{"formula": "MoWReS6", "sg": "Cm", "xc": "r2SCAN+rVV10", "volume [Å³/atom]": 18.0}
{"formula": "zinc-blende AlP", "sg": "F-43m", "case": "(110) surface, 5.8 Å film", "xc": "HSE06@PBE", "calculated band gap [eV]": 1.12, "observed": "bulk AlP (F-43m): band gap = 2.45 eV (300 K, indirect)"}
{"formula": "Ge8 S4 Se1 Te3", "sg": "Cm", "xc": "rev-vdW-DF2", "hole mass (harmonic mean over directions) [m_e]": 0.725, "energy of mixing from Ge2SSe and Ge2STe in the Pmc21 structure [meV/atom]": 4.791}
{"formula": "In3PAsSb", "sg": "Imm2", "case": "(100) surface, 4.4 Å film", "xc": "LAK", "electron affinity [eV]": 3.57}
{"formula": "HfO2", "sg": "Pca21", "case": "(100) surface, 7.9 Å film", "xc": "PBE", "ionization energy [eV]": 7.06}
{"formula": "lithium silicide (Li15Si4)", "sg": "I-43d", "case": "neutral V_Li defect (13-fold site), supercell of 38 atoms", "xc": "PBEsol", "mean outward shift of the defect site's first shell of neighbours [Å]": -0.049, "largest shift of a host atom [Å]": 0.408}
{"formula": "Pb2P2S7", "sg": "C2", "case": "(001) surface, 21.8 Å film", "xc": "HSE06@PBE", "calculated band gap [eV]": 2.79}
{"formula": "C1 N4 Nb3 Ti2", "sg": "Immm", "xc": "SevenNet-0 (machine-learned potential)", "volume [Å³/atom]": 10.5}
{"formula": "As1 Ge1 Se1", "sg": "Pnna", "case": "freestanding sheet, 3 monolayers", "xc": "r2SCAN", "ionization energy [eV]": 5.85}
{"formula": "As2 Ga1 In2 Sb1(11-20) surface", "sg": "P3m1", "case": "thickness t = 8.8 Å", "xc": "PBE", "mean distance to the nearest neighbour [Å]": 2.604, "distance between the film's outermost nuclei [Å]": 7.200, "shortest distance between two atoms [Å]": 2.466}
{"formula": "yttrium scandium nitride (YSc2N3)", "sg": "C2/m", "case": "Ga_Sc defect, site fraction 1/10", "xc": "PBE", "calculated widest gap near the Fermi level [eV]": 0.214, "calculated gap between filled and empty levels [eV]": 0.214}
{"formula": "hafnium zirconium titanium oxide (Hf2ZrTiO8)", "sg": "I-4", "xc": "r2SCANh", "calculated band gap [eV]": 4.72}